Ba(ClO$_3$)$_2$·H$_2$O (space group C2/c) | r2SCAN | oxygen 2p occupation number per atom 4.8 | barycentre of the filled part of the O 2p band referenced to the valence band edge E$_v$ -2.77 eV
Sc$_8$CuSe$_3$ (space group Pm) | r2SCAN | scandium 3d occupation number per atom 1.9 | centroid of the occupied Sc 3d PDOS (E$_F$ = 0) -1.50 eV | copper 3d occupation number per atom 9.6 | centroid of the occupied Cu 3d PDOS (E$_F$ = 0) -3.49 eV | selenium 4p occupation number per atom 4.7 | centroid of the occupied Se 4p PDOS (E$_F$ = 0) -5.00 eV
YIrGaAl$_4$ (space group P4/mmm) | r2SCAN | Al-site V$_{zz}$ 4.97 ×10²¹ V/m² | asymmetry parameter η of the Al EFG tensor 0.63 | size of the Al NMR quadrupolar coupling C$_Q$ 17.6 MHz | max. NQR freq. (Al) 4.95 MHz
NiCo$_8$S$_8$ pentlandite | r2SCAN | plasma energy 2.27 eV | rms band velocity at the Fermi level 2.63 ×10⁵ m/s | bulk resistivity × electron mean free path 25.9 ×10⁻¹⁶ Ω m²
AgPdCrO$_4$ (space group Imma) | r2SCAN+U | critical temperature for antiferromagnetic order 39 K | mean-field critical temperature 55 K | Curie-Weiss temperature θ$_{CW}$ -46 K | bandwidth of spin-wave excitations 11 meV | maximum magnon velocity v$_{max}$ 5.5 km/s | lowest magnon propagation speed 3.6 km/s
Ba$_2$NdBiO$_6$ (space group C2/m) | r2SCAN | bismuth 6p occupation number per atom 1.1 | barycentre of the filled part of the Bi 6p band referenced to the valence band edge E$_v$ -3.34 eV | oxygen 2p occupation number per atom 5.1 | barycentre of the filled part of the O 2p band referenced to the valence band edge E$_v$ -1.24 eV
La$_4$O$_4$SeS$_2$ (space group Amm2) | r2SCAN shifted to the HSE06 gap | long-wavelength limit of the optical refractive index n$_∞$ 2.33 | ε$_∞$ 5.41 | index of refraction n for 589 nm light 2.46 | static electronic birefringence 0.410 | birefringence at 589 nm 0.571 | Abbe's number 12
CaAgBi (space group P$\bar{6}$2m) | r2SCAN+rVV10 | E$_f$ -0.65 eV/atom
Zn$_6$Ga (space group R$\bar{3}$) | r2SCAN | calculated band gap E$_g$ 0.00 eV
MgGa$_2$Cl$_8$ (space group C2/c) | r2SCAN+rVV10 | gallium 4s occupation number per atom 0.9 | barycentre of the filled part of the Ga 4s band referenced to the valence band edge E$_v$ -7.63 eV | gallium 4p occupation number per atom 1.5 | chlorine 3p occupation number per atom 5.4 | barycentre of the filled part of the Cl 3p band referenced to the valence band edge E$_v$ -1.49 eV
HfFe$_4$In (space group F$\bar{4}$3m) | r2SCAN | hafnium 5d occupation number per atom 3.3 | centroid of the occupied Hf 5d PDOS (E$_F$ = 0) -2.38 eV | iron 3d occupation number per atom 6.8 | centroid of the occupied Fe 3d PDOS (E$_F$ = 0) -2.39 eV | indium 5s occupation number per atom 1.2 | centroid of the occupied In 5s PDOS (E$_F$ = 0) -6.76 eV
CaMgGeCl$_6$ (space group P4$_2$nm) | r2SCAN+rVV10 | in-plane (ab) electron effective mass 0.50 m_e
Sr$_2$FePuO$_6$ (space group P2$_1$/c) | r2SCAN+U | minimum Fe–O interatomic distance 2.02 Å | minimum Pu–O interatomic distance 2.13 Å | minimum Sr–O interatomic distance 2.54 Å
NaZn$_2$AlSe$_4$ (space group I$\bar{4}$2m) | r2SCAN+rVV10 | Na-site V$_{zz}$ 0.58 ×10²¹ V/m² | asymmetry parameter η of the Na EFG tensor 0.00 | size of the Na NMR quadrupolar coupling C$_Q$ 1.45 MHz | max. NQR freq. (Na) 0.726 MHz | Zn-site V$_{zz}$ 2.27 ×10²¹ V/m² | asymmetry parameter η of the Zn EFG tensor 0.00
LaTaNbGe$_2$ (space group I$\bar{4}$m2) | r2SCAN | La 5d partial density of states at the Fermi level per eV per La atom 0.52 | La 4f partial density of states at the Fermi level per eV per La atom 0.034 | Ta 5d partial density of states at the Fermi level per eV per Ta atom 0.47 | Nb 4d partial density of states at the Fermi level per eV per Nb atom 0.41 | Ge 4s partial density of states at the Fermi level per eV per Ge atom 0.003 | Ge 4p partial density of states at the Fermi level per eV per Ge atom 0.055
Cs$_2$PtBrCl$_5$ (space group I4mm) | HSE06 | calculated band gap E$_g$ 2.90 eV